First-principles data

[SOGGA] TiV3O6 in R3, #146 (remark: doubtful): volume = 10 Å³ per atom
[PBEsol] YAgSeS in P3m1, #156, (0001) plane strained biaxially by +0.5%: volume = 24 Å³ per atom
[AM05] CuAu2Zn in P4/mmm, #123: volume = 15 Å³ per atom
[N12] K4PdPtS4 in Cm, #8: volume = 24 Å³ per atom
[r2SCAN+D3(BJ)] ZrSnSSe3 in Cm, #8: volume = 25 Å³ per atom
[PBEsol+SOC] LaAgZn2 in F-43m, #216: volume = 20 Å³ per atom
[r2SCAN] Y4Se5S in P-1, #2: volume = 28 Å³ per atom
[PET-MAD-S 1.6 (machine-learned potential)] ScIn2GaN4 in C2/m, #12: volume = 11 Å³ per atom
[PBEsol] Ta3Ga2 in P4/mbm, #127: volume = 16 Å³ per atom
[rVV10] PtSSe in C2/m, #12, (100) plane strained biaxially by +2.4%: volume = 23 Å³ per atom
[HSE06] TiCu3S4 in P-43m, #215: volume = 21 Å³ per atom
[PET-OMAD-S (machine-learned potential)] V3Cr2W7 in Immm, +1.2% biaxial strain in the (100) plane: volume = 14 Å³ per atom